rev-vdW-DF2 gives Rh(211) with adsorbed cyclo-CCH(O)CH2CH2CCHCHCH a shortest bond from adsorbate O to surface Rh of 2.07 Å, a shortest bond from adsorbate C to surface Rh of 2.06 Å, a O-C bond length within the adsorbate of 1.44 Å and a longest C-C bond length within the adsorbate of 1.54 Å.